DFT results

r2SCAN gives monoclinic Zr4N5 (C2/m) an E_form of -1.84 eV per atom.
r2SCAN+rVV10 predicts that triclinic Tl(IO3)(SeO4) (P-1) has an E_form of -0.59 eV per atom.
r2SCAN gives LiV3N4 (P63/mmc) an E_form of -1.10 eV per atom.
r2SCAN predicts that monoclinic magnesium aluminum oxide (MgAl2O4) (P2/c) has an E_form of -3.23 eV per atom. Experiment gives MgAl2O4 (cubic, Fd-3m) a formation enthalpy of -2315 kJ/mol, or -3.428 eV/atom.